Computed values

Crystal  Space group  Case  Functional  Remark  Result
clean C54-TiSi₂(001) slab  -  surface Ti atom (bonded to 8 Si, and to Cl and Al of the adsorbate; 0.1 Å above the adsorbate-free surface's top heavy atom) beside intact adsorbed AlCl3, θ = 0.64 nm⁻²  r2SCAN on r2SCAN+rVV10 geometries  the thin slab distorts; the surface is metastable, as it has a lower form; at best metastable, as a reacted form is lower; a bond of the surface opens  ground-state partial charge on Ti from Bader analysis 1.35 e; final-state Bader charge of Ti, including the core-hole charge 0.95 e
amorphous indium gallium zinc oxide with an atomic ratio of In:Ga:Zn = 2:1:1  -  O atom (bonded to 1 In and 2 Zn; 3.98 Å from the defect) at interstitial H (charge +1; as a hydroxyl; nearest metals In at 2.6 Å, Ga at 2.6 Å, In at 2.7 Å, Ga at 2.8 Å and In at 2.8 Å)  DFT (r2SCAN)  such values missed their lab check; a learned potential made the glass  ¹⁷O quadrupole coupling C_Q (eQV_zz/h) 4.16 MHz; quadrupole asymmetry parameter η 0.44
water-solvated anion C₂H₂N₃⁻  -  singlet; ligand, in any protonation state: 1,2,4-triazole  ωB97M-V/SMD//B3LYP-D4 with no outer waters  -  E(HOMO) -8.718 eV; E_LUMO (possibly a diffuse state) 1.542 eV; ΔE_solv (continuum model) -270.0 kJ mol⁻¹; μ about the COM 2.23 D
HfO₂(1̄11) (monoclinic, hydroxylated, 2.3 terminal OH nm⁻² + 2.3 bridging OH nm⁻²)  -  Zr atom (in Cl3Zr; bonded to 3 Cl, and to 3 O of the surface) of reacted ZrCl4 (split into Cl3Zr (on Hf and O) and Cl (on Hf)), θ = 0.76 nm⁻²  PBEsol ΔSCF on r2SCAN+rVV10 geometries  not checked against measurements; other products may be lower; less sure for a transition metal in a compound  Zr 3d5/2 CLS relative to Zr coordinated to 4 Cl in an isolated ZrCl₄ molecule -2.17 eV
V2AlC  P63/mmc  H trapped at a vacancy of V, H next to 3 V, one Al atom moved from its own site to a site of V  DFT (r2SCAN)  rough, from a coarse k-mesh  V_rel 0.4 Å3
a free-standing (10-10) film of 9 cation layers cut from α (corundum, R-3c) Al2O3  -  indexed on a 4.8 × 4.8 × 13.0 Å cell, bare  r2SCAN+rVV10  not checked against measurements  surface excess stress parallel to the cell edge of length 4.75 Å (positive values indicate tension) 2.99 N/m; surface stress σs perpendicular to the 4.75 Å cell vector (negative if compressive) 4.80 N/m; absolute value of the shear surface stress τxy with x parallel to the 4.75 Å lattice vector 0.00 N/m
gaseous Hf(NH2)2(NMe2)2⁺  -  doublet, cation of: diamidobis(dimethylamido)hafnium  ωB97X-D3(BJ)  -  minimum Hirshfeld fragment spin population ρs among the NMe₂ ligands 0.09; max. Hirshfeld spin on one NMe2 ligand 0.91
gas-phase silylation TiCpCl3 + SiH4 → Ti(SiH3)CpCl2 + HCl  -  -  ωB97X-D3(BJ)  -  Ti–Si internuclear separation for the new bond in the first-listed product 2.51 Å; Mayer bond order of the new Ti-Si bond in the first product 0.91; Hirshfeld charge of Ti in the first product 0.27 e; r(H–Cl) for the bond formed in the second product 1.28 Å; H–Cl Mayer bond order in the second product (new bond) 0.99
amorphous indium gallium zinc oxide with an atomic ratio of In:Ga:Zn = 1:1:4  -  Zn atom (bonded to 4 O; 2.63 Å from the defect) at interstitial H (charge -1; as a hydroxyl; nearest metals Zn at 2.5 Å, Zn at 2.5 Å, Zn at 2.5 Å, Zn at 2.6 Å and Zn at 3.1 Å)  DFT (r2SCAN)  such values missed their lab check; a learned potential made the glass; metals trap two of the electrons, and in HSE06 such forms are almost never as stable as charge +1; the sign means little, as η is near 1  QCC C_Q for Zn-67 20.3 MHz; quadrupole asymmetry parameter η 0.94
polar orthorhombic (Pca21) ZrO2 with Mg on 3.12% of the cation sites and compensating vacancies on 1.56% of the O sites  -  (111) film at +1% biaxial strain, one quasi-random Zr31MgO63 cell  DFT-LDA  not checked against measurements  average low-frequency dielectric constant at constant strain 25.7; static dielectric constant normal to the film at fixed strain 25.7; average ion-clamped dielectric constant ε∞ 5.41; κ along the long axis a (static, fixed strain) 21.6; static dielectric tensor component ε22 at constant strain 27.6; static dielectric constant parallel to the polarization axis c at constant strain 27.9
β-Si₃N₄(0001) with NH₂ and NH coverages of 6.0 and 6.0 nm⁻²  -  etch step (*N)2TiF2 + H2O(g) → (*N)TiF2(OH) + *NH (H2O breaking the Ti-N back bond; once the site has reacted with 1 HF; Ti in place of the reacting Si atom; the site also has a dative bond to *NH2), 1.50 nm² surface cell  rev-vdW-DF2//r2SCAN+rVV10  not checked against measurements  pre-reaction adsorption energy (negative = favorable) -0.50 eV; reaction energy from separated reactants to product -0.18 eV
an extra Ir atom in amorphous HfSiO4  -  charge 0, mean over cells  DD-PBE0 on r2SCAN geometries  not checked against measurements; a learned potential made the glass  migration barrier over 10 Å from the lowest-energy site 2.22 eV